Compound & Space group & System & Functional & Remark & Result \\
\hline
zirconium silicate (ZrSiO$_4$) & I4$_1$/amd, #141 & point defect Y$_{Zr}$, overall spin moment 2 μB when the defect charge is +1, 1 μB when it is 0 & DD-r2SCAN & the carrier changes its orbital on the way; from an extrapolated curve; such barriers missed their lab check, and real ones can be far lower & classical capture barrier from the configuration-coordinate curves (hole capture at charge 0) 0.06 eV; Marcus capture barrier (hole capture at charge 0) 0.07 eV \\
unsupported (011) nanosheet comprising 8 cationic layers of orthorhombic Pca21-Hf$_{0.5}$Zr$_{0.5}$O$_2$ & - & pristine surfaces, applied biaxial strain -1.5%, c-axis polarization, Hf and Zr occupying alternate cation planes & r2SCAN on r2SCAN+rVV10 geometries & not checked against measurements; it may have no barrier to the lower form; only metastable & vacuum level at the polarization's positive face minus that at its negative face -2.04 eV \\
hydroxylated m-HfO$_2$($\bar{1}$11) surface (OH coverage: 2.3 nm⁻² terminal, 2.3 nm⁻² bridging) & - & band of the Ta-O stretch of O bonded to Hf and Ta (one mode per cell) at the reacting site after the step O-H* + TaCl5 → O-TaCl4* + HCl, lateral cell size 1.3 nm² & GGA-PBEsol & the product may have lower forms & mean length of the stretching bonds 1.820 Å \\
a shorted capacitor of monoclinic (P21/c) ZrO2 (001) between O-ended IrO2(100) electrodes & - & 8 cation planes thick, clamped to the polar phase's lattice, twofold axis a along the polar phase's long axis, rutile IrO2 strained to fit the film, single domain & TASK on r2SCAN+rVV10 geometries & the same calculation in HSE06 missed its lab check; an electrode reconstructed & electron barrier (mean of both interfaces) 2.62 eV; hole barrier (mean of both interfaces) 2.33 eV \\
O substitution for N at the (10$\bar{1}$2) TB in WC-type TaN & - & solute concentration at the boundary of 1 atom/0.69 nm² & RPBE & not checked against measurements & segregation energy from a substitutional site in bulk TaN (negative if bound) (most stable site) -1.20 eV \\
amorphous indium zinc oxide with an atomic In:Zn ratio of 5:1 & - & O atom (bonded to 3 In and 1 Zn; 3.12 Å from the defect) at interstitial H (charge -1; as a hydroxyl; nearest metals In at 2.6 Å, In at 2.7 Å, In at 2.7 Å, In at 3.0 Å and In at 3.1 Å) & HSE06 on r2SCAN geometries & such values missed their lab check; a learned potential made the glass; it may ionize in a larger cell; metals trap two of the electrons, and in HSE06 such forms are almost never as stable as charge +1; includes a lasting rearrangement of the glass & quadrupole coupling C_Q of ¹⁷O 1.91 MHz \\
zinc-blende gallium arsenide & F$\bar{4}$3m, #216 & point defect Au$_{Ga}$, charge 0, spin 1, about C3v symmetry, nucleus: As with 4 Ga at 2.45 to 2.47 Å, 6.19 Å from the atom with the most spin, mean of 6 alike & DD-PBE0 on HSE06 geometries & the ground state is unsure; sensitive to the k-mesh; the isotropic part lacks core polarization & isotropic ⁷⁵As hyperfine coupling a 9.33 MHz; axial ⁷⁵As hyperfine coupling b (A∥ = a + 2b) 8.20 MHz \\
IrAl & Pm-3m & Y on Al's site & RPBE on r2SCAN geometries & not checked against measurements & solution energy (against bulk Y and bulk Al) 1.51 eV \\
substitutional Zn on Al sites at the θ-CuAl$_2$ (112)[1$\bar{1}$0] symmetric tilt boundary & - & 1.21 at/nm² of solute & r2SCAN meta-GGA & may include another fault beside the boundary; a lower structure may exist & shortest Zn-Cu distance 2.48 Å; shortest Zn-Al distance 2.69 Å; expansion normal to the boundary, relative to the clean one -0.02 Å \\
diniobium nitride (Nb$_2$N) & P$\bar{3}$1m, #162 & vacancy-mediated Sb diffusion, substitutional on the Nb site, paired with a Nb vacancy, chemical potentials limited by the elemental phases or spontaneous vacancy formation, competing compounds neglected & optB86b-vdW on r2SCAN geometries & the same calculation in r2SCAN missed its lab check; diffusion in real samples may be far faster & activation energy of diffusion with equilibrium vacancies (Nb-rich) 5.65 eV; activation energy of diffusion with equilibrium vacancies (N-rich) 4.07 eV \\
4H-SiC & P63mc & Si on C's site next to interstitial F, on the hexagonal site of C, net spin 0 μB at charge +1 and 1 μB at charge 0, in a metastable form at charge +1 & HSE06 + one-dimensional multiphonon theory & one charge is never the lowest (negative U); the carrier changes its orbital on the way; one vibration describes it poorly; such values missed their lab check badly, and real capture can be far faster & direct multiphonon capture cross-section at 300 K (hole capture at charge 0) 3.2e-16 cm²; direct multiphonon capture cross-section at 150 K (hole capture at charge 0) 3.2e-16 cm²; direct multiphonon capture cross-section at 450 K (hole capture at charge 0) 3.7e-16 cm²; direct multiphonon capture coefficient at 300 K (hole capture at charge 0) 2.9e-09 cm³/s; activation energy of the capture cross-section near 300 K (hole capture at charge 0) 0.01 eV \\
Mg at the Σ5 (001) twist grain boundary in fcc Cu & - & solute on the Cu site 1.1 Å away from the interface plane, boundary area of 0.64 nm² per solute atom & r2SCAN meta-GGA & this method missed its lab check & segregation energy from a substitutional site in bulk Cu (negative if bound) -0.25 eV \\
OH-covered a-InGaZnO$_4$ with 6.9 OH sites per nm² & - & reaction O-H* + In(NMe2)3 → O-In(NMe2)2* + HNMe2 (first ligand exchange), periodic cell with a 1.16 nm² cross section & r2SCAN+rVV10 & one patch of a glass that a learned potential made & highest occupied level of the slab (after the step, with any gaseous product gone, relative to vacuum) -4.58 eV; lowest unoccupied level of the slab (after the step, with any gaseous product gone, relative to vacuum) -3.62 eV; change in the cell's outward dipole (after the step, with any gaseous product gone, from the surface before the step) 0.29 e Å \\
gaseous SiO & - & name: silicon monoxide & binary-encounter-Bethe (BEB) theory on G0W0 levels//ωB97X-D3(BJ) & not checked against measurements & electron energy at the peak of the ionization cross section 74 eV \\
amorphous indium zinc oxide with an atomic In:Zn ratio of 2:1 & - & O atom (bonded to 3 In and 1 Zn; 2.96 Å from the defect) at interstitial H (charge -1; as H on metal; nearest metals Zn at 1.8 Å, In at 1.9 Å, Zn at 2.3 Å, Zn at 2.9 Å and In at 3.5 Å) & LAK on r2SCAN geometries & such values missed their lab check; a learned potential made the glass; usually not the lowest form at this charge & quadrupole coupling C_Q of ¹⁷O 2.87 MHz \\
GaN, layered hexagonal, buckling suppressed by constraint, cation-site dopants Be (8.33%) and Zr (8.33%) & - & unstressed, disorder represented by a single Ga$_{40}$Be$_4$Zr$_4$N$_{48}$ quasirandom cell & r2SCAN+rVV10 & - & volume per cation site 22.43 Å³; c/a ratio 1.444 \\
all-amorphous Al$_2$O$_3$-on-InGaZnO$_4$ stack & - & Ga atom (bonded to 3 O at 1.80 to 1.94 Å and 1 N at 1.85 Å; bonded to the added N; 0.7 Å into the amorphous InGaZnO4 from the interface) at an O vacancy with 2 N in place of 2 O beside it (charge +2; 0.8 Å into the amorphous InGaZnO4 from the interface) in a stack & HSE06 ΔSCF & atoms' shifts narrowly missed their lab check; one small model of the interface; includes a wider rearrangement of the stack & core-level Ga 2p binding-energy shift (relative to the same atom without the defect) 0.78 eV \\
h-boron nitride & P6$_3$/mmc, #194 & point defect N$_{B}$, overall spin moment 1 μB when the defect charge is +1, 0 μB when it is 0 & HISS & other motions may carry the capture; such barriers missed their lab check, and real ones can be far lower & Marcus capture barrier (electron capture at charge +1) 2.03 eV \\
Si$_{28}$B$_6$P$_4$O$_{75}$ glass (a borophosphosilicate with Si, B and P in the atomic proportions 14:3:2) & - & reaction P=O + H2 → P(H)-OH of one molecule with one P=O bond, at one 1.46 Å bond picked for a low transition state, with the attacked P bonded to O at 1.46, O at 1.56, O at 1.57 and O at 1.58 Å, and the double bond's O to 1 P & r2SCAN on r2SCAN+rVV10 geometries & the same calculation in r2SCAN+rVV10 missed its lab check on reaction energies; the glass is a bond-switching model & reaction energy (from the free gas and the empty glass, negative if favourable) 0.47 eV \\
C out-diffusion at the Si-terminated MnP-type RhSi(011) surface & - & b<a<c axes, C at 1.3 atoms per nm², from the minimum-energy site in the 0–2.15 Å depth range to the minimum-energy site at the surface & BEEF-vdW + harmonic transition-state theory on rescaled rev-vdW-DF2 geometries and vibrations & not checked against measurements; a lower route may have been missed & log10 of the rate constant in s⁻¹ (200 °C) 7.9; log10 of the rate constant in s⁻¹ (300 °C) 8.8; log10 of the rate constant in s⁻¹ (400 °C) 9.5 \\
short-circuited Ru(0001)/ZrO$_2$(111)/Ru(0001) capacitor with a polar Pca2_1 film & - & 6 cation planes thick, hcp Ru strained to fit the film, abrupt single-domain model, polarization counted from cubic fluorite, with 1/2 H added for each outermost cation at its top interface, polarized away from the top interface & LDA on r2SCAN+rVV10 geometries & not checked against measurements & shift of the top interface's electron barrier from the stoichiometric interface's 0.05 eV \\
O3 adsorbed on Pt(111), with a quarter layer of O in fcc hollows (2×2) & - & coverage 0.94 per nm², intact & rev-vdW-DF2 & not checked against measurements; at best metastable, as a reacted form is lower in r2SCAN+rVV10; a bond of the surface opens & adsorption energy (negative if bound) -1.36 eV \\
beta-gallium oxide & C2/m, #12 & N$_{O}$–V$_{O}$ complex, on O bonded to 4 Ga at 2.01 Å on average and O bonded to 3 Ga at 1.87 Å on average, magnetization 1 μB per cell at charge +2 and 0 μB per cell at charge +1, not the lowest-energy form at charge +1 & HSE06 hybrid DFT & such energies were too low in their lab check & vertical emission energy if radiative (electron capture at charge +2) 0.81 eV; vertical photoionization energy (electron release from charge +1) 3.03 eV \\
aqueous OH⁻ scission of the corner Si-C bond of Si(OH)-CH$_2$ in the Si$_4$(CH$_2$)$_6$ cage cluster (other corners H-terminated), modelling SiC & - & associative pathway, 3 additional explicit waters, etchant concentration 1 mol/L & r2SCAN-D4/SMD//B3LYP-D4 & this method missed its lab check & Gibbs energy barrier at 25 °C (largest rise from the reactants or any minimum reached first) 130.0 kJ/mol; log10 of the Eyring rate per bond in s⁻¹ (25 °C, 1 mol/L of etchant) -10.0 \\
amorphous Ga-Zn oxide (Ga:Zn = 2:1) & - & O atom (bonded to 1 Ga and 2 Zn; 3.37 Å from the defect) at interstitial H (charge +1; as a hydroxyl; nearest metals Ga at 2.3 Å, Ga at 2.4 Å, Ga at 2.6 Å, Zn at 2.6 Å and Zn at 3.0 Å) & r2SCAN meta-GGA & not checked against measurements; a learned potential made the glass; without the cell's charged background, about 0.2 eV higher per unit of positive charge; with the core hole its sign may differ & initial-state O 1s binding-energy shift (relative to its element's mean in the defect-free film) 0.17 eV; initial-state O 1s binding-energy shift (relative to the same atom without the defect) 0.24 eV \\
an As dangling bond (backed by two Ga) near the interface of Al2O3 on As-terminated GaAs(001) & - & 0.7 Å into the GaAs from interface 1, the upper As-terminated (001) face of GaAs against Al2O3, total charge 0, reaction: As-H → bare As + H on a nearby anion & r2SCAN meta-GGA & one path at one site in one model; not checked against measurements & forward barrier 1.53 eV; reverse barrier 0.26 eV; reaction energy (final less initial state) 1.27 eV \\
single Ta atom adsorbed on Au(111) at a biaxial strain of −3% & - & - & r2SCAN+rVV10 & the adatom is only metastable, as it can enter the surface; the adatom is metastable, as it's lower once it enters or rearranges the surface; functionals disagree on its spin & distance to the nearest Au atom (at its lowest site) 2.52 Å; height above the clean surface's outermost atom (at its lowest site) 1.73 Å; Bader charge (at its lowest site) 1.27 e; magnitude of its Hirshfeld spin moment (at its lowest site) 1.32 μB \\
interstitial H near the orthorhombic Hf$_{0.5}$Zr$_{0.5}$O$_2$(100)/amorphous Al$_2$O$_3$ interface & - & 6.4 Å on the Hf$_{0.5}$Zr$_{0.5}$O$_2$ (orthorhombic) side of interface 1, bonded to 1 oxygen at charge +1 but to 1 hafnium and 2 zirconium at charge -1 & HSE06 hybrid DFT & one site in one model & net spin moment (charge state +1) 0.00 μB; length of the H atom's shortest bond, to O (charge state +1) 0.970 Å; intrinsic atomic orbital (IAO) charge of the H atom (charge state +1) 0.36 e \\
clean (110)-oriented GaAs surface & - & neutral Be atom on Ga's site, 1.35 nm² slab cell & RPBE//r2SCAN+rVV10 & r2SCAN+rVV10 missed its lab check & segregation energy from the sixth atomic layer to the top atomic layer (negative if favourable) 0.44 eV; segregation energy from the sixth atomic layer to the second atomic layer (negative if favourable) 0.18 eV; segregation energy from the sixth atomic layer to the third atomic layer (negative if favourable) 0.03 eV; segregation energy from the sixth atomic layer to the fourth atomic layer (negative if favourable) 0.01 eV \\
bare W(110) surface & - & reaction Me* + H* → CH4 (ligand's removal by adsorbed hydrogen; following CH4 → Me* + H*), 1.13 nm² slab cell & rev-vdW-DF2//r2SCAN+rVV10 & not checked against measurements & activation barrier (from an intermediate) 1.56 eV; reverse barrier (from an intermediate) 0.74 eV \\
aqueous conversion of [ReO3(C2HO4)(H2O)2] (distorted octahedral, singlet, ligand bound by 1 carboxyl O, protonated at carboxyl O) to [ReO2(C2O4)(OH)(H2O)] (octahedral, singlet, ligand bound by 2 carboxyl O) & - & balanced by liquid water; ligand, in any protonation state: oxalate & LC-ωPBE-D3(BJ)/SMD//B3LYP-D4 with no outer waters & not checked against measurements & standard Gibbs energy change at 25 °C 4.4 kJ/mol \\
surface-hydroxylated α-Al$_2$O$_3$(0001) with bridge-bonded OH at an areal density of 15.3 nm⁻² & - & band of the Mo-F stretch of F bonded to Mo (the lower in wavenumber of 2 such; one mode per cell) at the reacting site after the step O-H* + MoF6 → O-MoF5* + HF, lateral cell size 1.4 nm² & GGA-PBEsol & not checked against measurements; the product may have lower forms; less sure, as it couples to atoms that were held & infrared intensity (per cell, field normal to the surface) 9.4 km/mol \\